First-principles data

Si substituting for Ni at the Σ5 (210)[001] symmetric tilt grain boundary in fluorite NiSi2, one antisite atom per 1.30 nm²
functional: PBEsol
remark: not checked against measurements
segregation energy from a substitutional site in bulk NiSi2 (negative if bound) (most stable site): -1.40 eV